First-principles data

| crystal | symmetry | case | method | remark | result |
|---|---|---|---|---|---|
| Si(100)-(2×1), with one H on each dimer atom | - | MoO2Br2 adsorbed, 1.18 nm² cell, gas at 10 Pa | transition-state theory on r2SCAN+rVV10 | not checked against measurements | log10(equilibrium coverage) of the molecularly adsorbed species at 250 °C, as a fraction of sites and with reactions neglected -9.4 |
| C | Fd-3m | Pd on C's site, charge +2, no free-carrier scattering, 1e20 defects/cm³, 300 K, relaxation-time approximation | PBEsol (partly with r2SCAN force constants) + T-matrix and Boltzmann transport | the same calculation in r2SCAN missed its lab check on dopants that give free carriers; from a small supercell, whose images affect the defect strongly | phonon frequency at 50% cumulative lattice thermal conductivity 12 THz; phonon MFP at 50% thermal conductivity accumulation 180 nm |
| amorphous In-Ga-Zn-O (In:Ga:Zn = 1:3:2) | - | Ga atom (bonded to 4 O; 3.29 Å from the defect) at an O vacancy holding two H (charge 0; as two H on metals; the missing O was bonded to 1 In, 1 Ga and 2 Zn; nearest metals Zn at 1.7 Å, Ga at 1.9 Å, Zn at 2.3 Å, In at 2.4 Å and Zn at 3.5 Å) | LAK on r2SCAN geometries | such values missed their lab check; a learned potential made the glass | ⁷¹Ga quadrupole coupling constant (C_Q) 8.6 MHz |
| amorphous phase of InGaZnO4 (270 K/ps quench) | - | Ga atom (bonded to 5 O at 1.82 to 2.12 Å), no defects, quench #3 | r²SCAN | such values missed their lab check; a learned potential made the glass; the sign means little, as η is near 1 | ⁷¹Ga quadrupole coupling constant (C_Q) 23.8 MHz; asymmetry parameter of the nuclear quadrupole interaction 0.91 |
| gas-phase reaction MoOF4 + Si(NH2)4 → MoO(NHSi(NH2)3)F3 + HF | - | second reactant: a molecular model of an amino group; surface modeled: silicon nitride | ωB97X-D3(BJ) | - | interatomic distance R(H-F) of the newly created bond in the second product 0.93 Å; Mayer bond index for the H-F bond formed in the second product 0.97 |
| α-cristobalite SiO2(101) with 4.9 single silanols per nm² | - | reaction O-H* + SiMe(OMe)3 → O-SiMe(OMe)2* + MeOH (first ligand exchange), 1.63 nm² cell | r2SCAN+rVV10 | this method missed its lab check on barriers; a higher saddle may lie on the way | activation energy from the adsorbed state 1.13 eV; energy of the transition state above the separated reactants 0.05 eV; reverse activation barrier measured from the adsorbed final state 1.13 eV |
| the aqueous cleavage of the In-O bond of In(OH)2(H2O)-OGa(OH)2(H2O) (a cluster model of an oxide of In, Ga, Zn or Sn, such as IGZO or ITO) by HF | - | 3 further explicit waters, etchant at 1 mol/L, a path on which the metal first binds the new group | PBE0-D3(BJ)/SMD//B3LYP-D4 | this method missed its lab check; includes the metal's uptake of water; the metal may hold too few waters; forms with a further bridge, which can be much lower, were left out | reactant-complex free energy at 25 °C, referenced to the free reactants -58.0 kJ mol⁻¹; free energy of TS1 (forming In-F, breaking In-O) relative to isolated reactants at 25 °C -17.3 kJ mol⁻¹; G(intermediate) − G(separated reactants) at 25 °C (bond intact, new non-aqua ligand on the metal) -64.8 kJ mol⁻¹; ΔG of TS2 vs. separated reactants (In–O cleavage, 25 °C) -30.3 kJ mol⁻¹; Gibbs free energy change from the separated reactants to the product complex at 25 °C -44.5 kJ mol⁻¹ |
| reaction 2 Ni(CH2CHCH2)Cp(g) + SiHCl3(g) + 3/5 H2(g) → Ni2Si(s) + 16/5 CpH(g) + 3 HCl(g) | - | - | rev-vdW-DF2 | this method missed its lab check, putting depositions too far uphill | reaction energy (electronic) 0.18 eV; Gibbs free energy change at 200 °C for gaseous reactants and products each at 1 bar -1.67 eV; Gibbs free energy change at 300 °C for gaseous reactants and products each at 1 bar -2.02 eV; Gibbs free energy change at 400 °C for gaseous reactants and products each at 1 bar -2.37 eV |
| fluorinated m-HfO2(-111) with 18.3 F/nm² | - | etch step *HfF5 + *O + HF(g) + H2O(g) → *HfF5-F + *O-H + H2O(g) (HF splitting its H-F bond over HfF5 and O, with H2O as the proton's relay), surface area of 1.31 nm² per cell | HSE06-D3(BJ)//r2SCAN+rVV10 | not checked against measurements; other bonds change too; the product isn't quite the equation's; the surface is metastable, as it has a lower form | energy of reaction between the separated reactants and the separated products 0.27 eV; ΔE from separated reactants to adsorbed products, prior to desorption -0.49 eV; energy of the desorbed gaseous product relative to its adsorbed state 0.76 eV |
| splitting of a free SnCl3(NC4H8) molecule into neutral SnCl2(NC4H8) and Cl fragments | - | ligand: pyrrolidino | r2SCAN-D4//ωB97X-D3(BJ) | not checked against measurements | D_0 2.98 eV |
| dissociative electron attachment to gas-phase MoO2Cl2(OH2) giving MoOCl2(OH2)⁻ (a weakly bound complex of fragments) + O | - | - | r2SCAN-D4//ωB97X-D3(BJ) | not checked against measurements | thermodynamic threshold (T = 0 K) 4.45 eV |
| the reaction BHCl2* → BCl2* + H* on Cu(111) | - | - | harmonic transition-state theory on RPBE//rev-vdW-DF2 | the reactant is unbound in this method, so this means little | log10 of the rate constant of the forward reaction in s⁻¹ at 200 °C 8.9; log10 of the rate constant of the forward reaction in s⁻¹ at 300 °C 9.8; log10 of the rate constant of the forward reaction in s⁻¹ at 400 °C 10.4 |
| atomic Zr adsorbed on the Si/Zr-terminated (001) facet of ZrSi (structure type CrB) | - | bulk-truncated surface | r2SCAN + transition-state theory with r2SCAN vibrations | this method missed its lab check on pure metals' adatoms; its lowest form is Zr on Si's site plus Si adatom; uses lower magnetic states in which it wasn't relaxed; this ideal face wouldn't be stable in equilibrium | log10 of the defect diffusion coefficient along [100] in cm²/s at 300 °C -22.9; log10(δD_s / cm³ s⁻¹) at 100 °C along [100], stoichiometric crystal -63.7; log10(δD_s / cm³ s⁻¹) at 300 °C along [100], stoichiometric crystal -44.4; log10(δD_s / cm³ s⁻¹) at 400 °C along [100], stoichiometric crystal -39.0 |
| Si in place of one Ti atom 1.0 Å below the Si-terminated C54-TiSi2(111) surface | - | axes a < b < c | rev-vdW-DF2 | the clean surface is partly reconstructed; a whole plane shifted sideways, so it may depend on the slab's size | height h of Si above the top atoms of the bare surface -0.97 Å; shift of Si from its lattice site 0.50 Å; Si-to-nearest-Si distance 2.43 Å; nearest-neighbor Si–Ti distance 2.70 Å; Bader charge on Si -0.07 e; greatest distance moved by a host atom 0.59 Å |
| dissociative electron ionisation of an isolated TeBr2 molecule giving neutral TeBr, Br⁺ and 2 outgoing electrons | - | - | B2GP-PLYP-D3(BJ)//ωB97X-D3(BJ) | not checked against measurements | thermodynamic threshold (T = 0 K) 13.68 eV |
| Ta-decorated Σ5 (210)[001] symmetric tilt GB in face-centred cubic Ir | - | with 1.21 solute atoms per square nanometre | RPBE | the same calculation in r2SCAN missed its lab check | minimum segregation energy over all sites, relative to the most stable bulk Ir site (negative if bound) -0.16 eV |